Calculated properties

Q: What does PBE0-D3(BJ) give for gaseous Ge(allyl)Cl3?
A: The shortest Ge-C distance, centre to ligand is 1.944 Å, the longest Ge–C distance from central atom to ligand is 3.741 Å, the central-atom-to-ligand Ge-Cl distance is 2.135 Å, the IAO partial charge of the central Ge atom is 1.03 e and the net atomic charge of the central germanium atom by Bader partitioning is 1.84 e.

Q: What does rev-vdW-DF2 give for CH2NH* → CHNH* + H* on Rh(111) (remark: not checked against measurements)?
A: The ΔE_rxn (species adsorbed separately) is -0.25 eV.

Task: estimate the rev-vdW-DF2//r2SCAN+rVV10 result for the reaction H(g) + H* → H2(g) (abstraction by a radical) at a surface Si atom on biaxially strained H-covered Si(001)-(2×1), ε = −1.5% (2.29 nm² surface cell) (remark: not checked against measurements).
Answer: reaction energy ΔE, separated reactants → separated products -1.27 eV, reaction energy from separated reactants to adsorbed products, before desorption -1.31 eV and desorption energy E_des (gaseous product) 0.04 eV

Task: estimate the DD-RSH-CAM result for a Sc(Si) center in 4H-SiC (at the 2a Wyckoff position with 4 C nearest neighbours, average distance 1.88 Å).
Answer: r_min(Sc–C), charge state q = +1 2.10 Å, scandium displacement from the lattice site in the +1 charge state 0.19 Å, r_min(Sc–C), charge state q = 0 2.09 Å, scandium displacement from the lattice site in the 0 charge state 0.15 Å, r_min(Sc–C), charge state q = -1 2.10 Å and scandium displacement from the lattice site in the -1 charge state 0.07 Å

Q: What does transition-state theory on rev-vdW-DF2//r2SCAN+rVV10 give for the reaction Ru(tmm)(CO)3 → Ru(tmm)(CO)2* + CO* (Ru(tmm)(CO)3 = tricarbonyl(trimethylenemethane)ruthenium) at a full inhibitor layer of ethanol (bound by EtOH → C2H5O* + ½ H2; 5.4 per nm²), less one molecule per cell, on bare Co(0001) surface (at a gas pressure of 10 Pa, in a 1.47 nm² simulation cell) (remark: not checked against measurements; from a constrained structure, not a true saddle; the product can fall back, so it assumes a further step that takes 1 s; the reference layer relaxed to a lower form; the top may be a constrained point on the way into the layer; with estimated vibrations)?
A: The log₁₀ of the net reaction rate per surface site (s⁻¹) at 150 °C, side reactions ignored is -12.0, the log₁₀ of the net reaction rate per surface site (s⁻¹) at 250 °C, side reactions ignored is -11.9 and the log₁₀ of the net reaction rate per surface site (s⁻¹) at 350 °C, side reactions ignored is -12.4.

Task: estimate the PBEsol result for interstitial nitrogen at the Σ = 5 (210)[001] symmetrical tilt grain boundary in Al3Sc (L12 structure) (one segregated atom for every 1.12 nm² of boundary) (remark: not checked against measurements).
Answer: ΔW_sep per solute atom (Rice-Wang), solute at the most stable site of either fracture surface, negative for embrittlement -0.65 eV

Task: estimate the HSE06 result for isolated K adatom on an unsupported 1T-SnS2 monolayer (remark: such sites, shapes and spins missed their lab check).
Answer: net magnetic moment from spin at q = +1 0.0 Bohr magnetons, separation between the K atom and its closest neighbour, S, for q = +1 3.25 Å, Δz of K above the outermost atomic plane (q = +1) 2.48 Å, Bader charge of K for the defect in charge state +1 0.92 e, net magnetic moment from spin at q = -1 0.0 Bohr magnetons and separation between the K atom and its closest neighbour, S, for q = -1 3.09 Å

Task: estimate the TASK result for MoPt2-type VNi2 (remark: not checked against measurements).
Answer: (ρ₀λ)_a, constant mean free path 4.25 ×10⁻¹⁶ Ω m², resistivity–mean free path product for transport along b, constant-λ approximation 6.34 ×10⁻¹⁶ Ω m², c-axis ρ₀λ figure of merit in the constant-mean-free-path approximation 19.5 ×10⁻¹⁶ Ω m² and directionally averaged resistivity–mean free path product, constant-λ approximation 6.75 ×10⁻¹⁶ Ω m²